BiSF (space group P3m1, trigonal) by PET-MAD-S 1.6+D3(BJ) (machine-learned potential) → enthalpy of formation -1.41 eV per atom
TiMn2Ga5 (space group I4/mmm, tetragonal) by DFT-r2SCAN → enthalpy of formation -0.32 eV per atom
Ti5Ru4Zn (space group P4/mmm, tetragonal) by PET-OMat-S (machine-learned potential) → enthalpy of formation -0.63 eV per atom
ordered Cs0.2K0.8H (space group C2/m, monoclinic) by DFT-PBEsol → enthalpy of formation -0.20 eV per atom
Ba2Mn2CoNiP4 (space group C222, orthorhombic) by MACE-MPA-0 (machine-learned potential) → enthalpy of formation -0.83 eV per atom
CaBSi (space group P-6m2, hexagonal) by r2SCAN+rVV10 (remark: doubtful: it includes the strain energy of another functional's geometry) → enthalpy of formation -0.44 eV per atom
Pu4Bi3Sb (space group Pm-3m, cubic) by DFT-PBEsol (remark: doubtful) → enthalpy of formation -0.51 eV per atom
CoAg3Cu4 (space group R3m) by DFT-PBEsol → enthalpy of formation 0.17 eV per atom
Y4RuCu2Zn (space group R-3m, rhombohedral) by DFT-HSE06 (remark: doubtful: it includes the strain energy of another functional's geometry) → enthalpy of formation -0.36 eV per atom
Pd4S (space group P-421c, tetragonal) by rSCAN → enthalpy of formation -0.22 eV per atom; vs measured: formation enthalpy = -0.139 eV/atom (298 K)
Au5Ag2 (space group C2/c) by DFT-HSE06 (remark: doubtful: it includes the strain energy of another functional's geometry) → enthalpy of formation -0.03 eV per atom
Hf6In2N (space group P-3m1) by r2SCAN+D3(BJ) → enthalpy of formation -0.60 eV per atom
ordered Hf0.5Zr0.5TaW2C4 (space group P-1, triclinic) by DFT-PBEsol → enthalpy of formation -0.39 eV per atom
ordered Hf0.5Ti0.5Ga2Al3 (space group I-42m, tetragonal) by r2SCAN+D3(BJ)-ATM → enthalpy of formation -0.23 eV per atom
Ir7NiSnGe3 (space group Cm, monoclinic) by SevenNet-l3i5 (machine-learned potential) → enthalpy of formation -0.10 eV per atom
Mg5AgIn4 (space group P4/mmm, tetragonal) by DFT-PBEsol → enthalpy of formation -0.14 eV per atom
TlTaF6 (space group Fm-3m) by DFT-PBEsol → enthalpy of formation -2.95 eV per atom
BaSr5S2Te2Se2 (space group Pm, monoclinic) by DFT-r2SCAN → enthalpy of formation -2.25 eV per atom
Pd4Ag3Ga (space group I4/mmm, tetragonal) by DFT-HSE06 (remark: doubtful: it includes the strain energy of another functional's geometry) → enthalpy of formation -0.36 eV per atom
Li4Ge2S3O3 (space group P1, triclinic) by DFT-r2SCAN → enthalpy of formation -1.41 eV per atom
IrNi3B2 (space group C2/m, monoclinic) by r2SCAN+rVV10 → enthalpy of formation -0.22 eV per atom
half-Heusler HfPtPb by r2SCAN+SOC (remark: doubtful: it includes the strain energy of another functional's geometry) → enthalpy of formation -0.78 eV per atom
Bi5As3Se12 (space group Pm) by DFT-PBEsol (remark: doubtful: it relaxed to a cell whose proportions differ from the given one's by over 8%) → enthalpy of formation -0.24 eV per atom
ordered W3Se1.5S0.5 (space group Amm2, orthorhombic) by r2SCAN+rVV10 → enthalpy of formation 0.12 eV per atom
La3Pt4Zn3Cd (space group Cm, monoclinic) by DFT-PBEsol → enthalpy of formation -0.81 eV per atom
Cu3Si (space group P63/mmc, hexagonal) by r2SCAN+D4 → enthalpy of formation -0.07 eV per atom; vs measured: Cu3Si (phase not stated): formation enthalpy = -13.6 kJ/mol, or -0.0352 eV/atom
Co7Cu (space group Imm2, orthorhombic) by DFT-PBEsol → enthalpy of formation 0.05 eV per atom
LuCuZnAs2 (space group P3m1, trigonal) by SevenNet-0 (machine-learned potential) → enthalpy of formation -0.64 eV per atom
Ti4Pt3NiGe4 (space group P-4m2) by r2SCAN+rVV10 → enthalpy of formation -0.90 eV per atom
In2CuAu3Sn3 (space group P3m1, trigonal) by DFT-PBEsol → enthalpy of formation -0.14 eV per atom
Sc4P3N (space group Pm-3m, cubic) by DFT-r2SCAN → enthalpy of formation -1.55 eV per atom
BaMnRhAsP (space group C2221, orthorhombic) by DFT-r2SCAN (remark: doubtful: it includes the strain energy of another functional's geometry) → enthalpy of formation -0.81 eV per atom